La5CS4 (space group I4/m); PBEsol; elastic constant C33: 211.0 GPa; elastic constant C44: 31.44 GPa; isotropic Poisson ratio (VRH): 0.272; polycrystalline longitudinal sound velocity: 5.143 km s⁻¹; polycrystalline shear wave velocity: 2.877 km s⁻¹; elastic Debye temperature θD: 331.5 K
Al₂Ru₃Ta (space group P4/mmm); PBEsol; elastic constant C33: 406.4 GPa; elastic constant C44: 108.0 GPa; isotropic Poisson ratio (VRH): 0.277; polycrystalline longitudinal sound velocity: 6.152 km s⁻¹; polycrystalline shear wave velocity: 3.415 km s⁻¹; elastic Debye temperature θD: 469.6 K
RhV₃Nb₂ (space group P6₃/mmc); PBEsol; elastic constant C33: 351.6 GPa; elastic constant C44: 79.54 GPa; isotropic Poisson ratio (VRH): 0.333
CaZnSbH (space group R3m); PBEsol; elastic constant C33: 105.9 GPa; elastic constant C44: 31.79 GPa; isotropic Poisson ratio (VRH): 0.209
RbMgAgTe2 (space group I-4m2); PBEsol; elastic constant C33: 35.82 GPa; elastic constant C44: 7.98 GPa; isotropic Poisson ratio (VRH): 0.298; polycrystalline longitudinal sound velocity: 2.717 km s⁻¹; polycrystalline shear wave velocity: 1.458 km s⁻¹; elastic Debye temperature θD: 154.7 K
PdSr₂ (space group I4/mcm); PBEsol; elastic constant C33: 40.05 GPa; elastic constant C44: 10.02 GPa; isotropic Poisson ratio (VRH): 0.298; polycrystalline longitudinal sound velocity: 3.174 km s⁻¹; polycrystalline shear wave velocity: 1.704 km s⁻¹; elastic Debye temperature θD: 178.5 K
VGe₂ (space group P6₂22); HSE06; elastic constant C33: 397.6 GPa; elastic constant C44: 120.2 GPa; isotropic Poisson ratio (VRH): 0.194; polycrystalline longitudinal sound velocity: 6.492 km s⁻¹; polycrystalline shear wave velocity: 3.999 km s⁻¹; elastic Debye temperature θD: 542.8 K
Y₂SiS (space group I4₁/amd); HSE06; elastic constant C33: 176.3 GPa; elastic constant C44: 40.29 GPa; isotropic Poisson ratio (VRH): 0.213; polycrystalline longitudinal sound velocity: 5.953 km s⁻¹; polycrystalline shear wave velocity: 3.595 km s⁻¹; elastic Debye temperature θD: 415.4 K
Li2AgAsSe4 (space group I-42m); PBEsol; elastic constant C33: 37.08 GPa; elastic constant C44: 6.98 GPa; Γ-point frequency of the computational cell's topmost phonon branch: 383.7 cm⁻¹; isotropic Poisson ratio (VRH): 0.390; polycrystalline longitudinal sound velocity: 3.218 km s⁻¹; polycrystalline shear wave velocity: 1.365 km s⁻¹
Mg3Zr2 (space group R-3m); HSE06; elastic constant C33: 124.1 GPa; elastic constant C44: 18.85 GPa; isotropic Poisson ratio (VRH): 0.302
TaHfSe (space group P4/nmm); rVV10; elastic constant C33: 61.47 GPa; elastic constant C44: 29.52 GPa; isotropic Poisson ratio (VRH): 0.233
Zn₆Ti₂Sc (space group P6/mmm); PBEsol; elastic constant C33: 129.3 GPa; elastic constant C44: 62.07 GPa; isotropic Poisson ratio (VRH): 0.249; polycrystalline longitudinal sound velocity: 5.445 km s⁻¹; polycrystalline shear wave velocity: 3.148 km s⁻¹; elastic Debye temperature θD: 419.9 K